Q: What does r²SCAN+U give for Cr12O17 (C2)?
A: The bulk modulus B_0 is 210 GPa.

Task: estimate the r2SCAN result for Zr3Cd2B4 (P-3m1).
Answer: bulk modulus B_0 135 GPa

Q: What does r²SCAN+U give for Ba2CuO3 (Immm)?
A: The bulk modulus B_0 is 91 GPa.

Task: estimate the r2SCAN result for LiNbRu2 (Fm-3m).
Answer: bulk modulus B_0 193 GPa

Q: What does r²SCAN+rVV10 give for Be2AlNbN4 (I-42m)?
A: The bulk modulus B_0 is 194 GPa.

Q: What does r2SCAN give for RbRaAs (F-43m)?
A: The bulk modulus B_0 is 21 GPa.

Task: estimate the r²SCAN+U result for V4O5F7 (P1).
Answer: bulk modulus B_0 34 GPa

Q: What does r2SCAN give for Mg3MnCoNi (F-43m)?
A: The bulk modulus B_0 is 67 GPa.

Q: What does r2SCAN give for Ta6BiSb (Pm-3)?
A: The bulk modulus B_0 is 191 GPa.

Q: What does r2SCAN give for VPd6Ag (Fm-3m)?
A: The bulk modulus B_0 is 168 GPa.

Task: estimate the r2SCAN result for germanium(IV) oxide (Fd-3m).
Answer: bulk modulus B_0 139 GPa
In the lab, GeO2 (rutile, P42/mnm) shows a bulk modulus of 258 GPa (K' assumed 7).

Task: estimate the r²SCAN+rVV10 result for Rb3UTe4 (P2/c).
Answer: bulk modulus B_0 19 GPa

Task: estimate the r2SCAN result for Pd3Te2 (Ia-3d).
Answer: bulk modulus B_0 101 GPa

Q: What does r²SCAN+rVV10 give for CaBiO(PO4) (P21/c)?
A: The bulk modulus B_0 is 70 GPa.

Task: estimate the r²SCAN+rVV10 result for Li3CuTe2 (P-4m2).
Answer: bulk modulus B_0 37 GPa

Q: What does r2SCAN give for KV2NSe2 (P4/mmm)?
A: The bulk modulus B_0 is 62 GPa.

Task: estimate the r2SCAN result for Mn7FeCo16Si8 (Fm-3m).
Answer: bulk modulus B_0 238 GPa

Q: What does r2SCAN give for YAl2N3 (Cmc21)?
A: The bulk modulus B_0 is 176 GPa.

Task: estimate the r²SCAN+rVV10 result for CoRhBi3 (Cmmm).
Answer: bulk modulus B_0 53 GPa

Q: What does r2SCAN give for ordered Ta0.5Nb0.5Ir3 (Fm-3m)?
A: The bulk modulus B_0 is 345 GPa.

Task: estimate the r2SCAN result for CaCu2O2 (I41/amd).
Answer: bulk modulus B_0 92 GPa

Task: estimate the r2SCAN result for Al2Ti2O7 (P1).
Answer: bulk modulus B_0 169 GPa

Q: What does r2SCAN give for BiGaO3 (Pmc21)?
A: The bulk modulus B_0 is 98 GPa.

Q: What does r2SCAN give for V2Pd3 (Immm)?
A: The bulk modulus B_0 is 164 GPa.